Computed values

| formula | system | method | remark | result |
|---|---|---|---|---|
| aminated monoclinic HfO2(001), with 3.8 bridging NH2 and 3.8 bridging OH per nm² | reaction N-H* + SiMe3(NMe2) → N-SiMe3* + HNMe2 (first ligand exchange), periodic surface cell, 1.06 nm² | RPBE//r2SCAN+rVV10 | not checked against measurements | adsorption energy before reaction (negative if bound) 0.37 eV; reaction energy (from the separated reactants to the separated products) 0.28 eV; reaction energy (from the separated reactants to the adsorbed products, before desorption) 0.63 eV; desorption energy of the gaseous product -0.35 eV |
| aqueous equilibrium [TeO(OH)2(H2O)] + Cl⁻ + H2O + H⁺ ⇌ [TeCl(OH)3(H2O)2] | - | LC-ωPBE-D3(BJ)/SMD//B3LYP-D4 with no outer waters and a literature proton hydration energy | not checked against measurements, and ωB97M-V/SMD's mean absolute error on binding constants is 8.1 log units | log10 of the equilibrium constant at 25 °C 7.7 |